First-principles data

crystal & case & theory & remark & tr(ε$_∞$)/3 \\
\hline
Pb-doped tetragonal (P42/nmc) HfO$_2$ with Pb on 6.25% of cation sites and compensating vacancies on 3.12% of O sites & stress-free, Hf$_{30}$Pb$_2$O$_{62}$ SQS supercell, one configuration & DFT (r2SCAN) & not checked against measurements; the tetragonal cell is distorted, and is tetragonal only on average & 4.78 \\
Ca-doped tetragonal (P42/nmc) Hf$_{0.5}$Zr$_{0.5}$O$_2$ with Ca on 3.12% of cation sites and compensating vacancies on 1.56% of O sites & lattice-matched to the polar phase's (111) plane under +1% biaxial strain, own minimum-energy orientation, cation disorder from a single Zr$_{16}$Hf$_{15}$CaO$_{63}$ SQS & r2SCAN+rVV10 & not checked against measurements & 4.85 \\
Ca-doped tetragonal (P42/nmc) Hf$_{0.5}$Zr$_{0.5}$O$_2$ with Ca on 6.25% of cation sites and compensating vacancies on 3.12% of O sites & lattice-matched to the polar phase's (111) plane under -2% biaxial strain, own minimum-energy orientation, cation disorder from a single Hf$_{15}$Zr$_{15}$Ca$_2$O$_{62}$ SQS & DFT-PBEsol & not checked against measurements; the tetragonal cell is distorted, and is tetragonal only on average & 5.18 \\
t-phase HfO$_2$ (P42/nmc) doped with 3.12% V (cation-site basis) and 1.56% N (anion-site basis) & stress-free, Hf$_{31}$VO$_{63}$N SQS supercell, one configuration & hybrid DFT (HSE06) & not checked against measurements; the tetragonal cell is distorted, and is tetragonal only on average & 4.48 \\
polar orthorhombic (Pca21) Hf$_{0.5}$Zr$_{0.5}$O$_2$ with Gd on 3.12% of the cation sites and Ta on 3.12% of the cation sites & stress-free, Hf$_{15}$Zr$_{15}$GdTaO$_{64}$ SQS supercell, one configuration & DFT (r2SCAN) & not checked against measurements & 4.88 \\
polar orthorhombic (Pca21) ZrO$_2$ with Zn on 3.12% of the cation sites and compensating vacancies on 1.56% of the O sites & stress-free, Zr$_{31}$ZnO$_{63}$ SQS supercell, one configuration & hybrid DFT (HSE06) & not checked against measurements & 4.63 \\
Al,Ce-codoped t-ZrO$_2$ (P42/nmc) with 6.25% Al and 3.12% Ce on the cation sublattice and 1.56% of O sites vacant for charge compensation & stress-free, Zr$_{29}$Al$_2$CeO$_{63}$ SQS supercell, one configuration & DFT (r2SCAN) & not checked against measurements; the tetragonal cell is distorted, and is tetragonal only on average & 4.97 \\
monoclinic (P21/c) ZrO$_2$ with Y on 12.5% and Ti on 6.25% of cation sites and compensating vacancies on 3.12% of O sites & stress-free, Zr$_{26}$Y$_4$Ti$_2$O$_{62}$ SQS supercell, one configuration & DFT-PBEsol & not checked against measurements & 5.18 \\
Er-doped tetragonal (P42/nmc) Hf$_{0.5}$Zr$_{0.5}$O$_2$ with Er on 6.25% of cation sites and compensating vacancies on 1.56% of O sites & lattice-matched to the polar phase's (111) plane under -2% biaxial strain, own minimum-energy orientation, cation disorder from a single Hf$_{15}$Zr$_{15}$Er$_2$O$_{63}$ SQS & DFT (LDA) & not checked against measurements & 5.33 \\
Er-doped m-HfO$_2$ (P21/c), 18.8 cat% Er, with 4.69% compensating O vacancies & stress-free, Hf$_{26}$Er$_6$O$_{61}$ SQS supercell, one configuration & r2SCAN+rVV10 & not checked against measurements & 4.40 \\
P21/c monoclinic phase of HfO$_2$ with Ti dopants occupying 6.25% of cation sites & stress-free, Hf$_{30}$Ti$_2$O$_{64}$ SQS supercell, one configuration & hybrid DFT (HSE06) & not checked against measurements & 4.36 \\
Al,Ce-codoped t-Hf$_{0.5}$Zr$_{0.5}$O$_2$ (P42/nmc) with 12.5% Al and 6.25% Ce on the cation sublattice and 3.12% of O sites vacant for charge compensation & stress-free, Hf$_{13}$Zr$_{13}$Al$_4$Ce$_2$O$_{62}$ SQS supercell, one configuration & DFT (r2SCAN) & not checked against measurements; the tetragonal cell is distorted, and is tetragonal only on average & 4.76 \\
polar orthorhombic (Pca21) HfO$_2$ with La on 3.12% of the cation sites and Nb on 3.12% of the cation sites & stress-free, Hf$_{30}$LaNbO$_{64}$ SQS supercell, one configuration & DFT-PBEsol & not checked against measurements & 5.20 \\
polar orthorhombic (Pca21) HfO2 with Zr on 25% of the cation sites, with the dopants filling adjacent cation planes in turn, normal to the polar phase's c axis & stress-free, Hf24Zr8O64 cell & r2SCAN+rVV10 & not checked against measurements & 4.82 \\
tetragonal (P42/nmc) Hf0.5Zr0.5O2 with uncompensated vacancies on 1.56% of the O sites & clamped to the polar phase's (111) plane at +2% biaxial strain, in its own lowest orientation, one quasi-random Hf16Zr16O63 cell & DFT-PBEsol & not checked against measurements; the tetragonal cell is distorted, and is tetragonal only on average & 5.50 \\
N-substituted t-phase HfO$_2$ (space group P42/nmc), 3.12% of anion sites N, 1.56% of O sites vacant for charge compensation & lattice-matched to the (111) plane of the polar phase at -2% biaxial strain, in its own lowest-energy orientation, Hf$_{32}$O$_{61}$N$_2$ supercell & DFT (LDA) & not checked against measurements; the tetragonal cell is distorted, and is tetragonal only on average & 5.26 \\